Computed values

4H-silicon carbide, phosphorus substitutional on silicon next to a vacancy on the silicon sublattice, 4H polytype, q = -1, S = 1, h and k sites of the Si sublattice, near-Cs symmetry; r2SCAN on HSE06 geometries; total spin population on the C atoms 1.92 electrons; total spin population on the P atoms 0.00 electrons; total spin population on the Si atoms 0.09 electrons